r2SCAN run on Ti2WAl (space group Fm-3m) finished: volume = 16 Å³ per atom
HSE06 run on NbNiSi (space group Pnma) finished: volume = 13 Å³ per atom